- Au$_3$SbS$_3$ (R3c): r2SCAN with spin–orbit coupling thermoelectric power of the undoped crystal at 900 K with density-of-states scattering -387 μV K⁻¹
- Sn$_3$As$_2$S$_6$ (P-3): r2SCAN with spin–orbit coupling (remark: The undoped crystal's own electrons and holes change the coefficient by 10 μV/K or more up to 10¹⁸ per cm³ at 600 K and up to 10¹⁹ at 900 K, and the second set's often at heavier doping and lower temperature too. Those values hang on the gap, and on giving electrons and holes the same relaxation time. r2SCAN usually makes a gap too narrow. HSE06 gives these bands a gap of 0.76 eV) thermoelectric power of the undoped crystal at 300 K with density-of-states scattering 781 μV K⁻¹, thermoelectric power of the undoped crystal at 600 K with density-of-states scattering 384 μV K⁻¹, thermoelectric power of the undoped crystal at 900 K with density-of-states scattering 254 μV K⁻¹
- LiBaSb (P6$_3$/mmc): r2SCAN with spin–orbit coupling (remark: The undoped crystal's own electrons and holes change the coefficient by 10 μV/K or more up to 10¹⁸ per cm³ at 900 K, and the second set's often at heavier doping and lower temperature too. Those values hang on the gap, and on giving electrons and holes the same relaxation time. r2SCAN usually makes a gap too narrow. HSE06 gives these bands a gap of 1.04 eV) thermoelectric power of the undoped crystal at 600 K with density-of-states scattering 456 μV K⁻¹, thermoelectric power of the undoped crystal at 900 K with density-of-states scattering 309 μV K⁻¹
- Hg$_4$Se$_3$S (Pmn2$_1$): r2SCAN with spin–orbit coupling (remark: The undoped crystal's own electrons and holes change the coefficient by 10 μV/K or more up to 10¹⁹ per cm³ at 300 K, up to 10²⁰ at 600 K and up to 10²⁰ at 900 K, and the second set's often at heavier doping and lower temperature too. Those values, of which some even have their sign reversed, hang on the gap, and on giving electrons and holes the same relaxation time. r2SCAN usually makes a gap too narrow. HSE06 gives these bands a gap of 0.01 eV) thermoelectric power of the undoped crystal at 300 K with density-of-states scattering -100 μV K⁻¹, thermoelectric power of the undoped crystal at 600 K with density-of-states scattering -76 μV K⁻¹, thermoelectric power of the undoped crystal at 900 K with density-of-states scattering -65 μV K⁻¹
- rock salt YSb: r2SCAN with spin–orbit coupling (remark: The undoped crystal's own electrons and holes change the coefficient by 10 μV/K or more up to 10²¹ per cm³ at 300 K, up to 10²¹ at 600 K and up to 10²¹ at 900 K, and the second set's often at heavier doping and lower temperature too. Those values, of which some even have their sign reversed, hang on the overlap, and on giving electrons and holes the same relaxation time. r2SCAN can close a real gap. HSE06 gives these bands no gap) thermoelectric power of the undoped crystal at 300 K with density-of-states scattering -4 μV K⁻¹, thermoelectric power of the undoped crystal at 600 K with density-of-states scattering -7 μV K⁻¹, thermoelectric power of the undoped crystal at 900 K with density-of-states scattering -9 μV K⁻¹
- K$_2$Cu$_2$ThS$_4$ (C2/m): r2SCAN with spin–orbit coupling (remark: The undoped crystal's own electrons and holes change the coefficient by 10 μV/K or more up to 10¹⁸ per cm³ at 900 K, and the second set's often at heavier doping and lower temperature too. Those values hang on the gap, and on giving electrons and holes the same relaxation time. r2SCAN usually makes a gap too narrow. HSE06 gives these bands a gap of 1.95 eV) thermoelectric power of the undoped crystal at 600 K with density-of-states scattering -587 μV K⁻¹, thermoelectric power of the undoped crystal at 900 K with density-of-states scattering -389 μV K⁻¹
- HgGa$_4$As$_4$Se (R3m): HSE06 with spin–orbit coupling thermoelectric power of the undoped crystal at 600 K with density-of-states scattering -756 μV K⁻¹, thermoelectric power of the undoped crystal at 900 K with density-of-states scattering -497 μV K⁻¹
- SeS (P1): r2SCAN with spin–orbit coupling thermoelectric power of the undoped crystal at 900 K with density-of-states scattering 243 μV K⁻¹
- ScWN$_3$ (R3c): r2SCAN with spin–orbit coupling thermoelectric power of the undoped crystal at 900 K with density-of-states scattering -918 μV K⁻¹
- Na$_3$As (P6$_3$/mmc): r2SCAN with spin–orbit coupling (remark: The undoped crystal's own electrons and holes change the coefficient by 10 μV/K or more up to 10¹⁸ per cm³ at 600 K and up to 10¹⁹ at 900 K, and the second set's often at heavier doping and lower temperature too. Those values, of which some even have their sign reversed, hang on the gap, and on giving electrons and holes the same relaxation time. r2SCAN usually makes a gap too narrow. HSE06 gives these bands a gap of 0.66 eV) thermoelectric power of the undoped crystal at 600 K with density-of-states scattering -464 μV K⁻¹, thermoelectric power of the undoped crystal at 900 K with density-of-states scattering -288 μV K⁻¹
- Ag$_2$HgSiTe$_4$ (I-42m): HSE06 with spin–orbit coupling thermoelectric power of the undoped crystal at 300 K with density-of-states scattering -805 μV K⁻¹, thermoelectric power of the undoped crystal at 600 K with density-of-states scattering -404 μV K⁻¹, thermoelectric power of the undoped crystal at 900 K with density-of-states scattering -270 μV K⁻¹
- Ag$_2$VO$_2$(AsO$_4$) (P-1): r2SCAN with spin–orbit coupling (remark: The undoped crystal's own electrons and holes change the coefficient by 10 μV/K or more up to 10¹⁸ per cm³ at 900 K, and the second set's often at heavier doping and lower temperature too. Those values hang on the gap, and on giving electrons and holes the same relaxation time. r2SCAN usually makes a gap too narrow. HSE06 gives these bands a gap of 2.88 eV; The holes are so heavy that they may hop rather than move in bands, which the calculation assumes) thermoelectric power of the undoped crystal at 900 K with density-of-states scattering -845 μV K⁻¹
- BiCuSe2 (Pnma): r2SCAN with spin–orbit coupling (remark: The undoped crystal's own electrons and holes change the coefficient by 10 μV/K or more up to 10¹⁹ per cm³ at 600 K and up to 10²⁰ at 900 K, and the second set's often at heavier doping and lower temperature too. Those values, of which some even have their sign reversed, hang on the gap, and on giving electrons and holes the same relaxation time. r2SCAN usually makes a gap too narrow. HSE06 gives these bands a gap of 0.75 eV) thermoelectric power of the undoped crystal at 300 K with density-of-states scattering -543 μV K⁻¹, thermoelectric power of the undoped crystal at 600 K with density-of-states scattering -225 μV K⁻¹, thermoelectric power of the undoped crystal at 900 K with density-of-states scattering -133 μV K⁻¹
- Ag$_3$O (P-31m): r2SCAN with spin–orbit coupling (remark: The undoped crystal's own electrons and holes change the coefficient by 10 μV/K or more up to 10²¹ per cm³ at 300 K, up to 10²¹ at 600 K and up to 10²¹ at 900 K, and the second set's often at heavier doping and lower temperature too. Those values, of which some even have their sign reversed, hang on the overlap, and on giving electrons and holes the same relaxation time. r2SCAN can close a real gap. HSE06 gives these bands no gap) thermoelectric power of the undoped crystal at 300 K with density-of-states scattering -38 μV K⁻¹, thermoelectric power of the undoped crystal at 600 K with density-of-states scattering -75 μV K⁻¹, thermoelectric power of the undoped crystal at 900 K with density-of-states scattering -86 μV K⁻¹
- YZnInSe$_3$ (Cmcm): r2SCAN with spin–orbit coupling thermoelectric power of the undoped crystal at 900 K with density-of-states scattering 731 μV K⁻¹
- Ag6MgF8 (R-3): r2SCAN with spin–orbit coupling (remark: The undoped crystal's own electrons and holes change the coefficient by 10 μV/K or more up to 10¹⁸ per cm³ at 600 K and up to 10²⁰ at 900 K, and the second set's often at heavier doping and lower temperature too. Those values, of which some even have their sign reversed, hang on the gap, and on giving electrons and holes the same relaxation time. r2SCAN usually makes a gap too narrow. HSE06 gives these bands a gap of 2.28 eV; The holes are so heavy that they may hop rather than move in bands, which the calculation assumes) thermoelectric power of the undoped crystal at 600 K with density-of-states scattering -731 μV K⁻¹, thermoelectric power of the undoped crystal at 900 K with density-of-states scattering -470 μV K⁻¹
- AgSnAsTe$_3$ (P2$_1$/m): HSE06 with spin–orbit coupling thermoelectric power of the undoped crystal at 300 K with density-of-states scattering -257 μV K⁻¹, thermoelectric power of the undoped crystal at 600 K with density-of-states scattering -194 μV K⁻¹, thermoelectric power of the undoped crystal at 900 K with density-of-states scattering -162 μV K⁻¹
- Ca4Bi2O (I4/mmm): r2SCAN with spin–orbit coupling (remark: The undoped crystal's own electrons and holes change the coefficient by 10 μV/K or more up to 10¹⁸ per cm³ at 900 K, and the second set's often at heavier doping and lower temperature too. Those values hang on the gap, and on giving electrons and holes the same relaxation time. r2SCAN usually makes a gap too narrow. HSE06 gives these bands a gap of 0.87 eV) thermoelectric power of the undoped crystal at 300 K with density-of-states scattering -219 μV K⁻¹, thermoelectric power of the undoped crystal at 600 K with density-of-states scattering -126 μV K⁻¹, thermoelectric power of the undoped crystal at 900 K with density-of-states scattering -71 μV K⁻¹
- BaSr$_2$AsN (P4/mmm): HSE06 with spin–orbit coupling thermoelectric power of the undoped crystal at 300 K with density-of-states scattering -696 μV K⁻¹, thermoelectric power of the undoped crystal at 600 K with density-of-states scattering -361 μV K⁻¹, thermoelectric power of the undoped crystal at 900 K with density-of-states scattering -250 μV K⁻¹
- CuGaI$_4$ (I-4): r2SCAN with spin–orbit coupling thermoelectric power of the undoped crystal at 900 K with density-of-states scattering -352 μV K⁻¹
- AgCd2GaO4 (I-42m): r2SCAN with spin–orbit coupling (remark: The undoped crystal's own electrons and holes change the coefficient by 10 μV/K or more up to 10²⁰ per cm³ at 300 K, up to 10²¹ at 600 K and up to 10²¹ at 900 K, and the second set's often at heavier doping and lower temperature too. Those values, of which some even have their sign reversed, hang on the overlap, and on giving electrons and holes the same relaxation time. r2SCAN can close a real gap. HSE06 gives these bands a gap of 1.07 eV) thermoelectric power of the undoped crystal at 300 K with density-of-states scattering -39 μV K⁻¹, thermoelectric power of the undoped crystal at 600 K with density-of-states scattering -37 μV K⁻¹, thermoelectric power of the undoped crystal at 900 K with density-of-states scattering -38 μV K⁻¹
- AgInTeS (Cc): r2SCAN with spin–orbit coupling (remark: The undoped crystal's own electrons and holes change the coefficient by 10 μV/K or more up to 10¹⁹ per cm³ at 900 K, and the second set's often at heavier doping and lower temperature too. Those values, of which some even have their sign reversed, hang on the gap, and on giving electrons and holes the same relaxation time. r2SCAN usually makes a gap too narrow. HSE06 gives these bands a gap of 1.09 eV) thermoelectric power of the undoped crystal at 600 K with density-of-states scattering -531 μV K⁻¹, thermoelectric power of the undoped crystal at 900 K with density-of-states scattering -343 μV K⁻¹
- Ge$_2$TeSe (R3m): HSE06 with spin–orbit coupling thermoelectric power of the undoped crystal at 300 K with density-of-states scattering -60 μV K⁻¹, thermoelectric power of the undoped crystal at 600 K with density-of-states scattering 24 μV K⁻¹, thermoelectric power of the undoped crystal at 900 K with density-of-states scattering 25 μV K⁻¹
- KAg$_2$SbS$_4$ (I-42m): r2SCAN with spin–orbit coupling (remark: The undoped crystal's own electrons and holes change the coefficient by 10 μV/K or more up to 10¹⁹ per cm³ at 900 K, and the second set's often at heavier doping and lower temperature too. Those values hang on the gap, and on giving electrons and holes the same relaxation time. r2SCAN usually makes a gap too narrow. HSE06 gives these bands a gap of 1.28 eV) thermoelectric power of the undoped crystal at 300 K with density-of-states scattering -821 μV K⁻¹, thermoelectric power of the undoped crystal at 600 K with density-of-states scattering -447 μV K⁻¹, thermoelectric power of the undoped crystal at 900 K with density-of-states scattering -317 μV K⁻¹
- TaP (I41md): HSE06 with spin–orbit coupling thermoelectric power of the undoped crystal at 300 K with density-of-states scattering 45 μV K⁻¹, thermoelectric power of the undoped crystal at 600 K with density-of-states scattering 45 μV K⁻¹, thermoelectric power of the undoped crystal at 900 K with density-of-states scattering 36 μV K⁻¹
- MgHfPd2Bi2 (I-42d): r2SCAN with spin–orbit coupling (remark: The undoped crystal's own electrons and holes change the coefficient by 10 μV/K or more up to 10¹⁹ per cm³ at 300 K, up to 10²⁰ at 600 K and up to 10²⁰ at 900 K, and the second set's often at heavier doping and lower temperature too. Those values hang on the overlap, and on giving electrons and holes the same relaxation time. HSE06 gives these bands no gap) thermoelectric power of the undoped crystal at 300 K with density-of-states scattering 27 μV K⁻¹, thermoelectric power of the undoped crystal at 600 K with density-of-states scattering 32 μV K⁻¹, thermoelectric power of the undoped crystal at 900 K with density-of-states scattering 39 μV K⁻¹
- BiS2 (P21): HSE06 with spin–orbit coupling thermoelectric power of the undoped crystal at 600 K with density-of-states scattering -753 μV K⁻¹, thermoelectric power of the undoped crystal at 900 K with density-of-states scattering -516 μV K⁻¹
- BiSnBS$_4$ (P2$_1$): HSE06 with spin–orbit coupling thermoelectric power of the undoped crystal at 900 K with density-of-states scattering 741 μV K⁻¹
- NiRhAs (P4/nmm): r2SCAN with spin–orbit coupling (remark: The undoped crystal's own electrons and holes change the coefficient by 10 μV/K or more up to 10²¹ per cm³ at 300 K, up to 10²¹ at 600 K and up to 10²¹ at 900 K, and the second set's often at heavier doping and lower temperature too. Those values, of which some even have their sign reversed, hang on the overlap, and on giving electrons and holes the same relaxation time. r2SCAN can close a real gap. HSE06 gives these bands no gap) thermoelectric power of the undoped crystal at 300 K with density-of-states scattering -5 μV K⁻¹, thermoelectric power of the undoped crystal at 600 K with density-of-states scattering -12 μV K⁻¹, thermoelectric power of the undoped crystal at 900 K with density-of-states scattering -17 μV K⁻¹
- In$_3$GaN$_4$ (Cm): HSE06 with spin–orbit coupling thermoelectric power of the undoped crystal at 600 K with density-of-states scattering -822 μV K⁻¹, thermoelectric power of the undoped crystal at 900 K with density-of-states scattering -528 μV K⁻¹
- Al$_2$GeO (I-42d): HSE06 with spin–orbit coupling thermoelectric power of the undoped crystal at 300 K with density-of-states scattering -30 μV K⁻¹, thermoelectric power of the undoped crystal at 600 K with density-of-states scattering -44 μV K⁻¹, thermoelectric power of the undoped crystal at 900 K with density-of-states scattering -41 μV K⁻¹
- AlSnSe$_2$ (I4/mcm): HSE06 with spin–orbit coupling thermoelectric power of the undoped crystal at 300 K with density-of-states scattering 29 μV K⁻¹, thermoelectric power of the undoped crystal at 600 K with density-of-states scattering 44 μV K⁻¹, thermoelectric power of the undoped crystal at 900 K with density-of-states scattering 57 μV K⁻¹